Within CHGNet 0.3.0 (machine-learned potential), Ga2InAlCu2Ag2Se4Te4 (space group C2, monoclinic) (+2% (100) biaxial strain) is found to have a strain energy per atom of 1.668 meV/atom and an avg. in-plane stress (+ = tension) of 0.475 GPa.
Within PET-MAD-S 1.6 (machine-learned potential), PaRu2In intermetallic (space group Fm-3m, cubic) (-1.6% (001) biaxial strain) is found to have a strain energy per atom of 2.864 meV/atom and an avg. in-plane stress (+ = tension) of -1.204 GPa.
ferroelectric lithium metaniobate (applied [0001]–[11-20] shear of +6.75%) was studied in r2SCAN, where its strain energy per atom equals 9.662 meV/atom and its shearing stress equals 4.539 GPa.
Within PBEsol, Lu3CuO6 (lutetium copper oxide) (space group P-1, triclinic) ([010] axis strained uniaxially by -1.5%) is found to have a strain energy per atom of 2.626 meV/atom and a uniaxial stress σ (positive in tension) of -4.416 GPa.
Within MS-PBEl, ScRuZn5 intermetallic (space group P4/mmm, tetragonal) (-1.2% (001) biaxial strain) (remark: doubtful: the differences between the cells may be largely numerical noise or rounding) is found to have a strain energy per atom of 0.467 meV/atom and an avg. in-plane stress (+ = tension) of -1.426 GPa.
Rb2TiWN4 (rubidium titanium tungsten nitride) (space group I-4, tetragonal) (-1% (001) biaxial strain) was studied in PET-OMat-S (machine-learned potential), where its strain energy per atom equals 0.969 meV/atom and its avg. in-plane stress (+ = tension) equals -0.813 GPa.
Within PBEsol, Pb4CdS4Te (space group I4/m) (+1% uniaxial strain along [100], other dimensions held) is found to have a strain energy per atom of 0.746 meV/atom and a uniaxial stress σ (positive in tension) of 1.007 GPa.
Ga3PAsSb (space group P3m1, trigonal) ([0001] axis strained uniaxially by -2%) was studied in PBEsol, where its strain energy per atom equals 3.828 meV/atom and its uniaxial stress σ (positive in tension) equals -2.475 GPa.